Simulation summary

r²SCAN gives an O atom (bonded to 3 In and 1 Zn; 3.29 Å from the defect) at interstitial H (charge -1; as H on metal; nearest metals Zn at 1.6 Å, Zn at 1.8 Å, Zn at 3.0 Å, Zn at 3.6 Å and Ga at 3.7 Å) in a-In–Ga–Zn–O with cation ratio In:Ga:Zn = 3:1:2 (remark: not checked against measurements; a learned potential made the glass; usually not the lowest form at this charge; includes a lasting rearrangement of the glass; without the cell's charged background, about 0.2 eV higher per unit of positive charge; with the core hole its sign may differ) an O 1s binding energy shift without final-state effects, relative to the O average in the defect-free film of -0.29 eV and an initial-state contribution to the O 1s binding energy shift, referenced to the same atom with no defect present of -0.09 eV.